Al10Cu2Mo3W (space group Cmmm), neutral Mo-on-Al antisite (next to 6 Al, 2 Cu, 2 Mo and 2 W), 32-atom cell, chemical potentials of the pure elements | DFT-PBEsol | formation energy 2.0 eV